Q: What does DFT-HSE06 give for a (101)-oriented Cs1 O4 Re1 surface (space group Pnma) (top layer O, then O, Re, O, ReO2, 2 O and Cs, from the bulk band edges)?
A: The ionization potential is 9.67 eV.

Task: estimate the DFT-HSE06 result for a (010)-oriented B2O3-II surface (top layer O, then B, from the bulk band edges).
Answer: ionization potential 9.19 eV

Task: estimate the DFT-HSE06 result for the (100) surface of Ba4Cu2O7 (space group P21/c) (ending in Ba2O2 over Cu2O3, from the bulk band edges).
Answer: ionization potential 3.71 eV

Q: What does DFT-r2SCAN give for a (010)-oriented perovskite TbRhO3 surface (top layer half a layer of Rh, then O, from the bulk band edges) (remark: 4f levels left out)?
A: The ionization potential is 6.00 eV.

Q: What does DFT-HSE06 give for a (001)-oriented Ca1 O3 Ti1 surface (space group Cmcm) (top layer Ca2O2, then O, from the bulk band edges)?
A: The ionization potential is 4.92 eV.

Q: What does DFT-HSE06 give for a (10-10)-oriented Cl3 Eu1 O12 surface (space group P6_3/m) (top layer half a layer of O, then half a layer of O and Cl, from the bulk band edges)?
A: The ionization potential is 10.61 eV.

Task: estimate the DFT-HSE06 result for a (100)-oriented PbC2O4·2H2O surface (space group Pnma) (top layer 2 O, then PbH2, from the bulk band edges).
Answer: ionization potential 6.76 eV

Q: What does DFT-HSE06 give for a (001)-oriented Ba1 F4 Mo1 O1 surface (space group Pbcm) (top layer F, then BaMoF2, from the bulk band edges)?
A: The ionization potential is 5.58 eV.

Q: What does DFT-HSE06 give for a (010)-oriented alluaudite-like Na3In2(PO4)3 surface (top layer half a layer of Na2O4, then Na, from the bulk band edges)?
A: The ionization potential is 7.99 eV.

Task: estimate the DFT-HSE06 result for the (010) surface of Ba3(CO3)Cl4 (space group Pnma) (ending in Cl over Ba and O, from the bulk band edges).
Answer: ionization potential 6.57 eV

Task: estimate the r²SCAN+U+rVV10 result for a (10-110)-oriented CdCl2-type NiI2 surface (space group R-3m) (top layer I, then Ni, from the bulk band edges).
Answer: ionization potential 6.03 eV

Task: estimate the DFT-HSE06 result for a (010)-oriented As1 Ba1 Mg1 P1 Sr1 surface (space group Cmc2_1) (top layer Ba, then As, from the bulk band edges).
Answer: ionization potential 3.21 eV